DFT results

Task: estimate the r²SCAN result for AuBaSi (space group P2_13, No. 198).
Answer: zz component of the Ba electric-field-gradient tensor in its principal axis system -3.46 ×10²¹ V/m², EFG asymmetry parameter η at the Ba site 0.00, magnitude of the Ba quadrupole coupling constant 19.8 MHz, maximum barium nuclear quadrupole resonance (NQR) frequency 9.89 MHz, zz component of the Si electric-field-gradient tensor in its principal axis system -0.18 ×10²¹ V/m² and EFG asymmetry parameter η at the Si site 0.00

Task: estimate the r²SCAN result for IrEuGe2 (space group Cmcm, No. 63).
Answer: mean atomic volume 20.5 Å^3/atom